At the r2SCAN+rVV10 level, MnP-type PdGe (#62) shows an intermediate-to-maximum principal plasma frequency ratio of 0.99, a solar absorptance of a flat surface of 41 %, a daylight transmittance at a film thickness of 10 nm of 20 %, a plasmonic figure of merit −ε′/ε″ at 633 nm of 0.00, a R(633 nm) of 54 % and a polarised reflectance contrast ΔR at 633 nm of 8 points.
At the DFT (r2SCAN) level, Pd₅Te (#12) shows an intermediate-to-maximum principal plasma frequency ratio of 0.94, a solar absorptance of a flat surface of 38 %, a daylight transmittance at a film thickness of 10 nm of 27 %, a plasmonic figure of merit −ε′/ε″ at 633 nm of 0.35, a R(633 nm) of 61 % and a polarised reflectance contrast ΔR at 633 nm of 0 points.
According to r2SCAN+rVV10, Sc2AgSi2 (P4/mbm) has an intermediate-to-maximum principal plasma frequency ratio of 1, a solar absorptance of a flat surface of 49 %, a daylight transmittance at a film thickness of 10 nm of 28 %, a plasmonic figure of merit −ε′/ε″ at 633 nm of 0.00, a R(633 nm) of 47 % and a polarised reflectance contrast ΔR at 633 nm of 17 points.
At the DFT (r2SCAN) level, Sc₂OsPb (#123) shows an intermediate-to-maximum principal plasma frequency ratio of 1, a solar absorptance of a flat surface of 43 %, a daylight transmittance at a film thickness of 10 nm of 21 %, a plasmonic figure of merit −ε′/ε″ at 633 nm of 0.00, a R(633 nm) of 53 % and a polarised reflectance contrast ΔR at 633 nm of 5 points.
According to DFT (r2SCAN), Co₂Ge (#62) has an intermediate-to-maximum principal plasma frequency ratio of 0.84, a solar absorptance of a flat surface of 42 %, a daylight transmittance at a film thickness of 10 nm of 24 %, a plasmonic figure of merit −ε′/ε″ at 633 nm of 0.17, a R(633 nm) of 59 % and a polarised reflectance contrast ΔR at 633 nm of 3 points.
According to DFT (r2SCAN), Cr₂VO₆ (#136) (remark: only rough, in a semimetal) has an intermediate-to-maximum principal plasma frequency ratio of 1.
At the DFT (r2SCAN) level, FeSiB (#63) shows an intermediate-to-maximum principal plasma frequency ratio of 0.96, a solar absorptance of a flat surface of 46 %, a daylight transmittance at a film thickness of 10 nm of 29 %, a plasmonic figure of merit −ε′/ε″ at 300 nm of 0.00, a R(300 nm) of 47 % and a polarised reflectance contrast ΔR at 300 nm of 6 points.
According to DFT (r2SCAN), CaPr₂Cu₄P₄ (#12) (remark: only rough, in a semimetal) has an intermediate-to-maximum principal plasma frequency ratio of 0.94.
According to DFT (r2SCAN), YPt2In (P63/mmc) has an intermediate-to-maximum principal plasma frequency ratio of 1, a solar absorptance of a flat surface of 40 %, a daylight transmittance at a film thickness of 10 nm of 34 %, a plasmonic figure of merit −ε′/ε″ at 350 nm of 0.06, a R(350 nm) of 44 % and a polarised reflectance contrast ΔR at 350 nm of 5 points.
According to DFT (r2SCAN), Zr₅Al₃N (#193) has an intermediate-to-maximum principal plasma frequency ratio of 0.46, a solar absorptance of a flat surface of 44 %, a daylight transmittance at a film thickness of 10 nm of 26 %, a plasmonic figure of merit −ε′/ε″ at 633 nm of 0.07, a R(633 nm) of 54 % and a polarised reflectance contrast ΔR at 633 nm of 3 points.
According to r2SCAN+rVV10, Ti₃Sn (#221) has an intermediate-to-maximum principal plasma frequency ratio of 1, a solar absorptance of a flat surface of 44 %, a daylight transmittance at a film thickness of 10 nm of 24 %, a plasmonic figure of merit −ε′/ε″ at 633 nm of 0.06, a R(633 nm) of 56 % and a polarised reflectance contrast ΔR at 633 nm of 0 points.
At the DFT (r2SCAN) level, HgMn2Te4 (Fd-3m) shows an intermediate-to-maximum principal plasma frequency ratio of 1, a solar absorptance of a flat surface of 58 %, a daylight transmittance at a film thickness of 10 nm of 41 %, a plasmonic figure of merit −ε′/ε″ at 532 nm of 0.00, a R(532 nm) of 38 % and a polarised reflectance contrast ΔR at 532 nm of 0 points.
According to r2SCAN+rVV10, Ca₃NiSn₃ (#12) has an intermediate-to-maximum principal plasma frequency ratio of 0.56, a solar absorptance of a flat surface of 53 %, a daylight transmittance at a film thickness of 10 nm of 30 %, a plasmonic figure of merit −ε′/ε″ at 633 nm of 0.00, a R(633 nm) of 46 % and a polarised reflectance contrast ΔR at 633 nm of 11 points.
At the r2SCAN+rVV10 level, SrBiMn₂O₆ (#107) shows an intermediate-to-maximum principal plasma frequency ratio of 0.92, a solar absorptance of a flat surface of 72 %, a daylight transmittance at a film thickness of 10 nm of 81 %, a plasmonic figure of merit −ε′/ε″ at 633 nm of 0.00, a R(633 nm) of 19 % and a polarised reflectance contrast ΔR at 633 nm of 5 points.
At the DFT (r2SCAN) level, Sc₅SiSe₄ (#87) shows an intermediate-to-maximum principal plasma frequency ratio of 0.78, a solar absorptance of a flat surface of 56 %, a daylight transmittance at a film thickness of 10 nm of 48 %, a plasmonic figure of merit −ε′/ε″ at 633 nm of 0.00, a R(633 nm) of 26 % and a polarised reflectance contrast ΔR at 633 nm of 8 points.
According to r2SCAN+rVV10, Ta₆Fe₇ (#166) has an intermediate-to-maximum principal plasma frequency ratio of 1, a solar absorptance of a flat surface of 37 %, a daylight transmittance at a film thickness of 10 nm of 14 %, a plasmonic figure of merit −ε′/ε″ at 633 nm of 0.01, a R(633 nm) of 62 % and a polarised reflectance contrast ΔR at 633 nm of 2 points.
At the DFT (r2SCAN) level, Sb₁₀S₃ (#166) (remark: only rough, in a semimetal) shows an intermediate-to-maximum principal plasma frequency ratio of 1.
According to DFT (r2SCAN), Fe₂MnAl (#139) has an intermediate-to-maximum principal plasma frequency ratio of 1, a solar absorptance of a flat surface of 41 %, a daylight transmittance at a film thickness of 200 nm of 0.00 %, a plasmonic figure of merit −ε′/ε″ at 555 nm of 0.04, a R(555 nm) of 54 % and a polarised reflectance contrast ΔR at 555 nm of 6 points.
At the DFT (r2SCAN) level, GaNb₃N₄ (#221) shows an intermediate-to-maximum principal plasma frequency ratio of 1, a solar absorptance of a flat surface of 16 %, a daylight transmittance at a film thickness of 10 nm of 44 %, a plasmonic figure of merit −ε′/ε″ at 800 nm of 2.80 and a R(800 nm) of 90 %.
At the r2SCAN+D4 level, Si₂Te (#63) (remark: only rough, in a semimetal) shows an intermediate-to-maximum principal plasma frequency ratio of 0.43.
According to DFT (r2SCAN), Hf₄BN₂ (#12) has an intermediate-to-maximum principal plasma frequency ratio of 0.85, a solar absorptance of a flat surface of 48 %, a daylight transmittance at a film thickness of 10 nm of 29 %, a plasmonic figure of merit −ε′/ε″ at 633 nm of 0.0294, a R(633 nm) of 54 % and a polarised reflectance contrast ΔR at 633 nm of 1 points.
At the r2SCAN+rVV10 level, PbSi₃ (#115) (remark: only rough, in a semimetal) shows an intermediate-to-maximum principal plasma frequency ratio of 0.94.
According to DFT (r2SCAN), Hf₃O (#167) has an intermediate-to-maximum principal plasma frequency ratio of 0.66, a solar absorptance of a flat surface of 47 %, a daylight transmittance at a film thickness of 200 nm of 0.00 %, a plasmonic figure of merit −ε′/ε″ at 555 nm of 0.00, a R(555 nm) of 45 % and a polarised reflectance contrast ΔR at 555 nm of 7 points.
According to DFT (r2SCAN), RuCu₂Al₇ (#128) has an intermediate-to-maximum principal plasma frequency ratio of 1, a solar absorptance of a flat surface of 40 %, a daylight transmittance at a film thickness of 10 nm of 15 %, a plasmonic figure of merit −ε′/ε″ at 532 nm of 0.00, a R(532 nm) of 59 % and a polarised reflectance contrast ΔR at 532 nm of 6 points.
According to DFT (r2SCAN), Sc₃NbO (#221) has an intermediate-to-maximum principal plasma frequency ratio of 1, a solar absorptance of a flat surface of 43 %, a daylight transmittance at a film thickness of 10 nm of 23 %, a plasmonic figure of merit −ε′/ε″ at 633 nm of 0.00, a R(633 nm) of 50 % and a polarised reflectance contrast ΔR at 633 nm of 0 points.
According to DFT (r2SCAN), Fe6CoGe (P4/mmm) has an intermediate-to-maximum principal plasma frequency ratio of 0.93, a solar absorptance of a flat surface of 37 %, a daylight transmittance at a film thickness of 10 nm of 23 %, a plasmonic figure of merit −ε′/ε″ at 633 nm of 0.13, a R(633 nm) of 56 % and a polarised reflectance contrast ΔR at 633 nm of 6 points.
At the DFT (r2SCAN) level, Sc₂ZnN (#63) shows an intermediate-to-maximum principal plasma frequency ratio of 0.50, a solar absorptance of a flat surface of 50 %, a daylight transmittance at a film thickness of 10 nm of 36 %, a plasmonic figure of merit −ε′/ε″ at 633 nm of 0.00, a R(633 nm) of 50 % and a polarised reflectance contrast ΔR at 633 nm of 15 points.
According to DFT (r2SCAN), Nb₅Cu₄Si₄ (#87) has an intermediate-to-maximum principal plasma frequency ratio of 0.85, a solar absorptance of a flat surface of 45 %, a daylight transmittance at a film thickness of 10 nm of 23 %, a plasmonic figure of merit −ε′/ε″ at 633 nm of 0.00, a R(633 nm) of 52 % and a polarised reflectance contrast ΔR at 633 nm of 0 points.
At the DFT (r2SCAN) level, Fe₅Ga₃ (#65) shows an intermediate-to-maximum principal plasma frequency ratio of 0.96, a solar absorptance of a flat surface of 36 %, a daylight transmittance at a film thickness of 10 nm of 27 %, a plasmonic figure of merit −ε′/ε″ at 633 nm of 0.33, a R(633 nm) of 60 % and a polarised reflectance contrast ΔR at 633 nm of 5 points.
At the r2SCAN+rVV10 level, IrGa₂ (#70) shows an intermediate-to-maximum principal plasma frequency ratio of 0.88, a solar absorptance of a flat surface of 38 %, a daylight transmittance at a film thickness of 10 nm of 43 %, a plasmonic figure of merit −ε′/ε″ at 633 nm of 0.58, a R(633 nm) of 56 % and a polarised reflectance contrast ΔR at 633 nm of 23 points.
According to DFT (r2SCAN), orthorhombic Ba₂TmCu₃O₇ has an intermediate-to-maximum principal plasma frequency ratio of 0.56, a solar absorptance of a flat surface of 71 %, a daylight transmittance at a film thickness of 200 nm of 1 %, a plasmonic figure of merit −ε′/ε″ at 555 nm of 0.00, a R(555 nm) of 18 % and a polarised reflectance contrast ΔR at 555 nm of 12 points.
According to DFT (r2SCAN), Hf₅Ge₃N (#193) has an intermediate-to-maximum principal plasma frequency ratio of 0.62, a solar absorptance of a flat surface of 50 %, a daylight transmittance at a film thickness of 10 nm of 25 %, a plasmonic figure of merit −ε′/ε″ at 633 nm of 0.00, a R(633 nm) of 45 % and a polarised reflectance contrast ΔR at 633 nm of 2 points.